Simulation summary

C2La2N4O [C2/c]
functional: r²SCAN+rVV10
magnetic moment: 0.00 μB/atom

CuNi3 [Pm-3m]
functional: DFT (r2SCAN)
volume: 10.7 Å³/atom

F6MnPd [P-31c]
functional: r²SCAN+U
formation energy: -2.09 eV/atom

Cu3NaTe2 [R-3m]
functional: DFT (r2SCAN)
density: 6.29 g/cm³
energy above competing phases: 59 meV/atom
cohesive energy: 3.17 eV/atom

Au2IBr [R3]
functional: rev-vdW-DF2
volume: 32.4 Å³/atom

Cl3CsSr [Pnma]
functional: DFT (r2SCAN)
density: 3.05 g/cm³
energy above competing phases: -2 meV/atom
cohesive energy: 3.91 eV/atom

C2NTa3 [R-3m]
functional: DFT (r2SCAN)
magnetic moment: 0.00 μB/atom

Hf3TeSe5 [P31m]
functional: mBJ
calculated excess of the least direct gap over the band gap in mBJ: 0.69 eV